DFT (r2SCAN) run on NbZr2Hf2N5(110) slab (I4mm), 6.7 Å thick film finished: work function = 2.17 eV
DFT (r2SCAN) run on gahnite (Al2ZnO4), substitutional Pt impurity at the Al site (PtAl), 1/8 substitution finished: net spin moment of the cell = 1 μB, largest spin moment on one atom = 0.545 μB